crystal	system	functional	remark	BDE at 0 K [eV]
the gas-phase dissociation SiCl(NMe2) → Si(NMe2) + Cl	-	ωB97M-V//ωB97X-D3(BJ)	not checked against measurements	4.61
gas-phase dissociation Ti(CF3)(OMe)3 → Ti(CF3)(OMe)2 + OCH3	-	r2SCAN-D4//ωB97X-D3(BJ)	not checked against measurements	4.20
reaction CF3SH(g) → CF3(g) + SH(g)	parent molecule: trifluoromethanethiol	r2SCAN-D4//ωB97X-D3(BJ)	not checked against measurements	3.09
gas-phase dissociation Se(vinyl)2 → Se(vinyl) + C2H3	-	B2GP-PLYP-D3(BJ)//ωB97X-D3(BJ)	not checked against measurements	3.04